Na3SbO4 (space group P2/c, No. 13), (10-1) surface
functional: r2SCAN+rVV10
ionization potential: 5.39 eV

NbHfC2 (space group R-3m, No. 166)
functional: DFT (r2SCAN)
energy of formation: -0.89 eV per atom

MgZnAl2 (space group Cmcm)
functional: Meep, on r2SCAN
wire-grid extinction ratio at 365 nm: 30.7 dB
wire-grid transmittance at 365 nm: 82 %

SnBa3N (space group P4/mmm, No. 123)
functional: hybrid DFT (HSE06)
energy of formation: -0.53 eV per atom

NbBi6O12 (space group R-3, No. 148)
functional: DFT (r2SCAN)
volume: 15.3 Å³ per atom

alpha-GaAgO2
functional: an optimally tuned hybrid (PBE-based)
tuned share of exact exchange at short range: 32.2 %
spread of the Wannier function that it's tuned on: 1.01 Å²

Li2Ca2Ge5O13 (space group P-1)
functional: DD-r2SCANH with spin-orbit coupling
theoretical band gap: 7.27 eV

PbMnO4B (space group Pnma, No. 62)
functional: hybrid DFT (HSE06)
highest vibration at Γ, without the longitudinal shift, in HSE06: 1381 cm⁻¹
strength of the strongest infrared line in HSE06: 1789 km/mol per formula unit
strength per volume of all the infrared lines in HSE06: 73.29 km/mol per Å³
share of the strongest infrared line in the strength of all, in HSE06: 27 %
frequency of the strongest infrared line in HSE06: 1180 cm⁻¹

Ru12Sc2P7 (space group P-6, No. 174)
functional: DFT (r2SCAN)
volume: 13.8 Å³ per atom

ZnBeSi2As4 (space group I-4, No. 82)
functional: strained cells' levels (r2SCAN, without spin-orbit coupling)
electrons' deformation potential: 2.4 eV

SrIrAs2 (space group Cmcm)
functional: DFT (r2SCAN)
shear modulus: 34 GPa
Young's modulus: 91 GPa

MoP (space group P-6m2), (11-22) surface
functional: DFT (r2SCAN)
surface energy: 2.23 J/m²

V4NiCuO12 (space group P-1, No. 2), temperature: 600
functional: Boltzmann equation in r2SCAN+U
remark: without scattering by spins
mean lattice thermal conductivity at 600 K by the Boltzmann equation in r2SCAN+U: 2.58 W/(m K)
lattice thermal conductivity in its worst direction at 600 K by the Boltzmann equation in r2SCAN+U: 1.57 W/(m K)
ratio of the best direction's lattice thermal conductivity to the worst's at 600 K by the Boltzmann equation in r2SCAN+U: 2.26

Sn7La3 (space group Cmmm, No. 65)
functional: DFT (r2SCAN)
energy of formation: -0.67 eV per atom

ordered Mg0.5Cd0.5Te (space group R3m, No. 160)
functional: DFT (r2SCAN)
lattice thermal conductivity in its best direction at 300 K by the Boltzmann equation in r2SCAN: 6.79 W/(m K)

Nb3P (space group I-4, No. 82)
functional: DFT (PBEsol)
resistivity at 300 K: 243.5 μΩ cm

CuZr5Sb3 (space group P63/mcm, No. 193)
functional: the Boltzmann equation for a metal (on r2SCAN's electron-phonon coupling, with PBEsol's spin-orbit correction)
mean free path of electrons at 300 K in r2SCAN, with any correction for spin-orbit coupling: 5.8 nm
phonon-limited resistivity at 300 K in r2SCAN, with any correction for spin-orbit coupling: 45.21 μΩ cm
resistivity at 300 K of a square wire 8 nm wide in r2SCAN, with any correction for spin-orbit coupling: 33.4 μΩ cm
Drude lifetime of the electrons at 300 K: 13.1 fs
ratio of the highest to the lowest resistivity by direction in r2SCAN, with any correction for spin-orbit coupling: 3.61
phonon-limited resistivity at 300 K along the best direction in r2SCAN, with any correction for spin-orbit coupling: 23.42 μΩ cm

GaK3P2 (space group Ibam, No. 72)
functional: hybrid DFT (HSE06)
energy of formation: -0.47 eV per atom

Cu2ZrSe3 (space group C2/m)
functional: r2SCAN+rVV10
lattice thermal conductivity in its best direction at 300 K by the Boltzmann equation in r2SCAN: 2.23 W/(m K)

Sc2PbTe4 (space group C2/m, No. 12)
functional: r2SCAN's bands fitted to HSE06's (with spin-orbit coupling)
band gap of the bands used, in HSE06 with spin-orbit coupling: 0.50 eV

Ag2HgGeTe4 (space group I-4)
functional: DFT (r2SCAN)
volume: 32.3 Å³ per atom

Co3TaSc2 (space group Cmmm, No. 65)
functional: r2SCAN, for the best-conducting or the mean polarisation
remark: above a zero of ε1 at 1.10 eV that is too damped to count
energy of the lowest plasmon for the best-conducting or the mean polarisation: 15.23 eV

YZr2Sn (space group Cmcm)
functional: DFT (r2SCAN)
width of the hyperbolic range of photon energy: 0.00 eV
chroma C*: 5
lightness L*: 78
redness a*: -4
yellowness b*: 4
least plasma energy over polarisations: 0.95 eV

PtNi15Ge4 (space group P4/mmm, No. 123)
functional: DFT (r2SCAN)
share of the positive part of the expansion at 300 K that modes with a negative Grüneisen parameter cancel, by r2SCAN: 0.00 %
mean linear thermal expansion at 300 K in the full quasi-harmonic approximation by r2SCAN: 13.4 10⁻⁶/K